Simulation summary

- MgRuZn6 (space group C2/m): r²SCAN electrons per atom (filled shells, Ru 4d) 8.1, band centre from the Fermi level (filled shells, Ru 4d) -1.90 eV, electrons per atom (filled shells, Zn 3d) 10, band centre from the Fermi level (filled shells, Zn 3d) -7.74 eV
- Sr3AlP3 (space group Pnma): r2SCAN+rVV10 electrons per atom (filled shells, Al 3p) 1.9, electrons per atom (filled shells, P 3p) 4.6, band centre from the valence band top (filled shells, P 3p) -1.52 eV
- Ca2CuZn4Ga3 (space group P-4m2): r²SCAN electrons per atom (filled shells, Ga 4p) 3.4, band centre from the Fermi level (filled shells, Ga 4p) -2.48 eV
- LiNbO3-type PbZnO3: r²SCAN electrons per atom (filled shells, Pb 6s) 1.0, band centre from the valence band top (filled shells, Pb 6s) -7.08 eV, electrons per atom (filled shells, Pb 6p) 0.9, band centre from the valence band top (filled shells, Pb 6p) -3.61 eV, electrons per atom (filled shells, Zn 3d) 9.9, band centre from the valence band top (filled shells, Zn 3d) -4.24 eV
- Cs6Au3BrCl2 (space group C2/m): r2SCAN+rVV10 electrons per atom (filled shells, Cs 5p) 6.0, band centre from the valence band top (filled shells, Cs 5p) -7.38 eV, electrons per atom (filled shells, Au 5d) 10, band centre from the valence band top (filled shells, Au 5d) -1.13 eV, electrons per atom (filled shells, Br 4p) 5.8, band centre from the valence band top (filled shells, Br 4p) -1.48 eV
- Y4MgAu5 (space group P4/mmm): r²SCAN electrons per atom (filled shells, Y 4d) 2.2, band centre from the Fermi level (filled shells, Y 4d) -2.69 eV, electrons per atom (filled shells, Au 5d) 9.6, band centre from the Fermi level (filled shells, Au 5d) -5.05 eV
- C19H14F3OP (space group P-1): r2SCAN+rVV10 electrons per atom (filled shells, C 2p) 2.9, band centre from the valence band top (filled shells, C 2p) -3.95 eV, electrons per atom (filled shells, H 1s) 0.7, band centre from the valence band top (filled shells, H 1s) -4.94 eV, electrons per atom (filled shells, P 3p) 1.9, band centre from the valence band top (filled shells, P 3p) -4.67 eV
- AgIn4Bi (space group C2/m): r²SCAN electrons per atom (filled shells, Bi 6s) 1.8, band centre from the Fermi level (filled shells, Bi 6s) -10.62 eV, electrons per atom (filled shells, Bi 6p) 3.1, band centre from the Fermi level (filled shells, Bi 6p) -2.45 eV
- Ca2Au3InGe4 (space group P-4m2): r²SCAN electrons per atom (filled shells, Au 5d) 9.6, band centre from the Fermi level (filled shells, Au 5d) -5.39 eV, electrons per atom (filled shells, In 5s) 1.1, band centre from the Fermi level (filled shells, In 5s) -6.77 eV, electrons per atom (filled shells, In 5p) 2.2, band centre from the Fermi level (filled shells, In 5p) -4.81 eV
- La3Ir5Al6 (space group Pmmn): r²SCAN electrons per atom (filled shells, La 5d) 2.3, band centre from the Fermi level (filled shells, La 5d) -2.91 eV, electrons per atom (filled shells, La 4f) 0.2, band centre from the Fermi level (filled shells, La 4f) -1.98 eV, electrons per atom (filled shells, Ir 5d) 8.1, band centre from the Fermi level (filled shells, Ir 5d) -2.73 eV
- C5H6N2O2S (space group P-1): r2SCAN+rVV10 electrons per atom (filled shells, C 2p) 2.4, band centre from the valence band top (filled shells, C 2p) -5.85 eV, electrons per atom (filled shells, H 1s) 0.6, band centre from the valence band top (filled shells, H 1s) -5.71 eV, electrons per atom (filled shells, O 2p) 4.6, band centre from the valence band top (filled shells, O 2p) -3.70 eV
- Tl2FeHfO6 (space group R3): r2SCAN+U electrons per atom (filled shells, Tl 6s) 1.0, band centre from the Fermi level (filled shells, Tl 6s) -5.67 eV, electrons per atom (filled shells, Tl 6p) 0.7, band centre from the Fermi level (filled shells, Tl 6p) -4.50 eV, electrons per atom (filled shells, Fe 3d) 5.6, band centre from the Fermi level (filled shells, Fe 3d) -6.94 eV